DFT results

[r2SCAN+rVV10] interface between Ag(111) and SrF2(111) (remark: this method failed a lab check: a work of adhesion's change between two substrates): work of interfacial separation per unit area = 0.430 J m⁻², effective work of adhesion min(W_sep, 2γ_metal) = 0.428 J m⁻², Young contact angle θY = 131 °
[r2SCAN+rVV10] MnIr(101) deposited on VRh3(111): interface separation energy = 5.32 J m⁻², minimum distance across the interface d_min = 2.62 angstrom, contact potential across the interface = -0.132 eV
[r2SCAN+rVV10] Pnnm CuSe2(010) on R-3m Bi(01-12): interface separation energy = 0.488 J m⁻², minimum distance across the interface d_min = 3.06 angstrom, contact potential across the interface = 1.07 eV
[r2SCAN+rVV10] YSi(001) deposited on tetragonal BaTiO3(100) (remark: this method failed a lab check: work of separation): interface separation energy = 1.90 J m⁻²
[r2SCAN+rVV10] AlInAs2(001) [zincblende (100)] deposited on NiO(100): interface separation energy = 1.00 J m⁻², minimum distance across the interface d_min = 2.22 angstrom, dipole-induced potential shift at the interface = 0.342 eV
[r2SCAN+rVV10] AlSb(110) deposited on PbTi3O7(100): interface separation energy = 0.558 J m⁻², minimum distance across the interface d_min = 1.77 angstrom, dipole-induced potential shift at the interface = 0.950 eV
[r2SCAN+rVV10] cubic GaN(110) deposited on SrTiO3(110): interface separation energy = 1.52 J m⁻², minimum distance across the interface d_min = 1.85 angstrom, dipole-induced potential shift at the interface = 0.871 eV
[r2SCAN+rVV10] Bi4Se3(0001) deposited on tetragonal YSi2(103): interface separation energy = 0.599 J m⁻², minimum distance across the interface d_min = 3.05 angstrom, contact potential across the interface = 0.106 eV
[r2SCAN+rVV10] SrGeO3(10-1) deposited on SrSiO3(10-1): interface separation energy = 1.68 J m⁻², minimum distance across the interface d_min = 2.46 angstrom, dipole-induced potential shift at the interface = 0.149 eV
[r2SCAN+rVV10] SrTiO3(100) deposited on ZrSe3(001), lattice match 2: interface separation energy = 0.439 J m⁻², minimum distance across the interface d_min = 2.95 angstrom, dipole-induced potential shift at the interface = 0.381 eV
[r2SCAN+rVV10] LiZnN(110) deposited on Si(111): interface separation energy = 2.28 J m⁻², minimum distance across the interface d_min = 1.78 angstrom, dipole-induced potential shift at the interface = -2.44 eV
[r2SCAN+rVV10] Ba2MgWO6(110) deposited on Si(100), lattice match 4: interface separation energy = 1.62 J m⁻², minimum distance across the interface d_min = 1.71 angstrom, dipole-induced potential shift at the interface = -1.79 eV
[r2SCAN+rVV10] Ta2AlC(0001) deposited on rhombohedral BaTiO3(11-20) (remark: this method failed a lab check: work of separation): interface separation energy = 2.08 J m⁻²
[r2SCAN+rVV10] Fm-3m YN(100) on I4/mmm Ca2ZnN2(001), fit 2: interface separation energy = 1.67 J m⁻², minimum distance across the interface d_min = 2.31 angstrom, dipole-induced potential shift at the interface = 1.95 eV
[r2SCAN+rVV10] TiAl3(001) deposited on ZnTe(100) (remark: this method failed a lab check: work of separation): interface separation energy = 1.68 J m⁻²
[r2SCAN+rVV10] tetragonal YSi2(001) deposited on LaCuOS(001) (remark: this method failed a lab check: work of separation): interface separation energy = 2.32 J m⁻²
[r2SCAN+rVV10] BaNb7O9(001) deposited on cubic TaN(100): interface separation energy = 2.84 J m⁻², minimum distance across the interface d_min = 2.16 angstrom, contact potential across the interface = 0.345 eV
[r2SCAN+rVV10] Fm-3m NdN(100) on Pm-3m BaSnO3(100): interface separation energy = 1.65 J m⁻², minimum distance across the interface d_min = 2.38 angstrom, dipole-induced potential shift at the interface = -1.04 eV
[r2SCAN+rVV10] Si3Ge(112) [diamond structure (110)] deposited on Ga2AsP(112) [zincblende (110)]: interface separation energy = 2.53 J m⁻², minimum distance across the interface d_min = 2.29 angstrom, dipole-induced potential shift at the interface = 0.144 eV
[r2SCAN+rVV10] MgF2(101) deposited on MgH2(101), lattice match 3: interface separation energy = 1.68 J m⁻², minimum distance across the interface d_min = 1.97 angstrom, dipole-induced potential shift at the interface = 0.201 eV
[r2SCAN+rVV10] MgSiAs2(100) deposited on ZrGeTe4(010), lattice match 2: interface separation energy = 0.442 J m⁻², minimum distance across the interface d_min = 2.58 angstrom, dipole-induced potential shift at the interface = 0.119 eV
[r2SCAN+rVV10] Ta2Te3(20-1) deposited on K2PdCl4(100) (remark: this method failed a lab check: work of separation): interface separation energy = 0.186 J m⁻²
[r2SCAN+rVV10] I4/mmm Ca2ZnN2(110) on Fd-3m Si(111): interface separation energy = 2.53 J m⁻², minimum distance across the interface d_min = 1.76 angstrom, dipole-induced potential shift at the interface = -1.65 eV
[r2SCAN+rVV10] Sb(01-15) deposited on MnBi(10-11): interface separation energy = 1.17 J m⁻², minimum distance across the interface d_min = 2.69 angstrom, contact potential across the interface = 0.593 eV
[r2SCAN+rVV10] Fm-3m MgS(100) on R-3c Al2O3(11-23): interface separation energy = 1.41 J m⁻², minimum distance across the interface d_min = 2.01 angstrom, dipole-induced potential shift at the interface = 1.10 eV
[r2SCAN+rVV10] TmMg(100) deposited on Au(111), lattice match 2: interface separation energy = 3.83 J m⁻², minimum distance across the interface d_min = 2.74 angstrom, contact potential across the interface = -2.09 eV
[r2SCAN+rVV10] ZrSiS(001) deposited on FePt(001), lattice match 4: interface separation energy = 2.16 J m⁻², minimum distance across the interface d_min = 2.22 angstrom, contact potential across the interface = 0.380 eV
[r2SCAN+rVV10] I4mm Pb2ZrTiO6(110) [perovskite (100)] on P4/nmm BaZrN2(001): interface separation energy = 3.09 J m⁻², minimum distance across the interface d_min = 2.01 angstrom, dipole-induced potential shift at the interface = 2.34 eV
[r2SCAN+rVV10] Cs(110) deposited on PbF2(110) (remark: this method failed a lab check: work of separation): interface separation energy = 0.447 J m⁻²
[r2SCAN+rVV10] interface between Cu3Au(111) and YOF(0001) (remark: this method failed a lab check: a work of adhesion's change between two substrates): work of interfacial separation per unit area = 0.430 J m⁻², effective work of adhesion min(W_sep, 2γ_metal) = 0.429 J m⁻², Young contact angle θY = 137 °
[r2SCAN+rVV10] Co2FeAl(100) deposited on SrTiO3(100), lattice match 2 (remark: this method failed a lab check: work of separation): interface separation energy = 2.87 J m⁻²
[r2SCAN+rVV10] P6/mmm ZrB2(0001) on P63/mmc Li3P(0001) (remark: this method failed a lab check: work of separation): interface separation energy = 1.87 J m⁻²